Q: What does GGA-PBEsol give for Ni diffusion along the Σ9 (114)[1-10] symmetric tilt grain boundary in bcc W (remark: the same calculation in r2SCAN missed its lab check)?
A: The segregation energy from the W lattice interior, most stable bulk site as reference (negative = stable segregation) is -1.62 eV.